First-principles data

InAgMg2Se4 in Cm, (010) face, thickness t = 6.4 Å
functional: HSE06
theoretical band gap: 1.84 eV

Ti5Si in Cmmm, molybdenum-on-titanium substitution (site 1 of 3), 1 out of 30
functional: MS-PBEl
density of states within about 0.4 eV of the Fermi level: 1.236 states/eV per atom

BaGa2Se2Te2 in Cccm, neutral Ba vacancy, 42-atom cell
functional: r²SCAN
mean outward shift of the defect site's first shell of neighbours: -0.032 Å
largest shift of a host atom: 0.139 Å

Zn3Au2Sc2 in C2/m, (100) face, thickness t = 4.4 Å
functional: mBEEF
remark: doubtful: it includes the strain energy of another functional's geometry
surface energy: 1.32 J/m2

Ta2AlC MAX phase in P63/mmc
functional: HSE06
density of states within about 0.4 eV of the Fermi level: 0.254 states/eV per atom

MgY4AuZn2 in R-3m
functional: vdW-DF2
density of states within about 0.4 eV of the Fermi level: 0.888 states/eV per atom

CaAuBi2 in P4/nmm, neutral O interstitial, 32-atom cell, from the pure elements
functional: HSE06
remark: doubtful: it includes the strain energy of another functional's geometry
formation energy: -1.58 eV

GeBi2Te4 in R-3m, mercury-on-bismuth substitution, 1 out of 8
functional: r2SCAN+rVV10
lattice constant a: 4.318 Å
lattice constant c: 41.79 Å
mean distance from the doped site to its 6 nearest neighbours: 3.339 Å
change in volume per atom: -1.205 %

InSiTe3 in P-31m
functional: TASK
theoretical widest gap near the Fermi level: 0.854 eV
theoretical gap between filled and empty levels: 0.854 eV

IrCs2OCl5 in Cmcm, (001) face, thickness t = 17.3 Å
functional: GGA-PBEsol
electron affinity: 5.30 eV

SnSe in P21/m, 2D slab, 1-layer
functional: r2SCAN+rVV10
remark: doubtful: the cells may differ in a second way, such as a distortion that only some of them made, so their differences needn't come from the stated change
mean electron effective mass: 0.12 m_e

TiV3In2C2 in P3m1, Mn substituting for Ti, 1 in 4
functional: GGA-PBEsol
density of states within about 0.4 eV of the Fermi level: 0.654 states/eV per atom
spin polarisation near the Fermi level: 0.75 %
net spin moment of the cell: 1.027 μB
largest spin moment on one atom: 1.231 μB